Cu2IrPt [Fm-3m] by GGA-PBEsol => density 16.49 g/cm³, mean distance to the nearest neighbour 2.562 Å, lattice constant a 5.917 Å, mean distance from the Ir site to its 8 nearest neighbours 2.562 Å